Computed values

compound & space group & system & functional & remark & result \\
\hline
CoIr$_{2}$Mo & I4/mmm & (100) face, film 3.8 angstroms in thickness & vdW-DF-cx & doubtful & spin polarisation near the Fermi level -4.95 % \\
Fr2MoCl6 & Fm-3m & neutral Cl vacancy, 36-atom cell & DFT-r2SCAN & - & spin polarisation near the Fermi level 99.99 %; cell spin magnetic moment 9 μ_B; largest single-site spin moment (m$_{max}$) 1.910 μ_B \\
Co2Ag2Cu & R3m & (11-20) surface, 8.0 Å film & DFT-PBEsol & doubtful & spin polarisation near the Fermi level -60.98 % \\
Mn3MoCrV & #139 & - & TM & doubtful & spin polarisation near the Fermi level 44.20 %; largest single-site spin moment (m$_{max}$) 2.977 μ_B \\
Co$_{2}$SrPAs & I4mm & (100) face, film 7.6 angstroms in thickness & DFT-r2SCAN & doubtful & spin polarisation near the Fermi level -29.11 % \\
GdNiO3 & R-3c & Ti substituting for Gd, 1 in 8 & DFT-HSE06 & - & spin polarisation near the Fermi level 100 %; cell spin magnetic moment 58 μ_B; largest single-site spin moment (m$_{max}$) 6.940 μ_B \\
Ag$_{8}$Cr & I4/mmm & neutral Ag vacancy (next to 11 Ag and 1 Cr), cell size N$_{atoms}$ = 27 & DFT-PBEsol & doubtful & spin polarisation near the Fermi level -0.65 % \\
NiCo$_{3}$ & Pm$\bar{3}$m & (111) face, film 8.0 angstroms in thickness & DFT-PBEsol & doubtful & spin polarisation near the Fermi level -75.03 % \\
Ir$_{3}$Fe & Pm$\bar{3}$m & Fe-site Sn, site fraction 1/8 & DFT-r2SCAN & - & spin polarisation near the Fermi level 20.31 % \\
CrTi$_{3}$Cu$_{2}$S$_{8}$ & R$\bar{3}$m & S-site N (next to 1 Cu and 3 Ti), site fraction 1/16 & DFT (LDA) & not the ground state; doubtful & spin polarisation near the Fermi level -4.54 %; cell spin magnetic moment 5.452 μ_B \\
SnNiMn & F$\bar{4}$3m & Ni-site Al, site fraction 1/8 & BLYP & - & spin polarisation near the Fermi level 25.54 %; cell spin magnetic moment 27.04 μ_B; largest single-site spin moment (m$_{max}$) 3.340 μ_B \\
Rh2NiSn & Fm-3m & - & AM05 & doubtful: the average over energy may be far from the value at the Fermi level itself, and can even change the other way & spin polarisation near the Fermi level -43.29 % \\